HfCo$_{2}$Ni$_{2}$In$_{3}$ in P$\bar{4}$m2 | MACE-MPA-0 (machine-learned potential) | volume 15.4 Å³ per atom
PtAgCuAl in Pmmm | r²SCAN | volume 14.4 Å³ per atom
RuPd$_{5}$ in C2/m, ε_[100] = +0.8%, uniaxial | r²SCAN | volume 14.7 Å³ per atom
WAs2 in C2/m, +2.4% biaxial strain in the (100) plane | SCAN | volume 17.1 Å³ per atom
MnGaNO in Pca21 | r²SCAN (remark: not the ground state) | volume 12.4 Å³ per atom
ordered Be$_{2}$Hf$_{0.25}$Ti$_{0.75}$ in Fmmm | r2SCAN+SOC | volume 11.8 Å³ per atom
Mn$_{6}$ZnGe in P$\bar{6}$m2 | GGA-PBEsol | volume 11.2 Å³ per atom
PdPb in Cmcm | WC | volume 21.6 Å³ per atom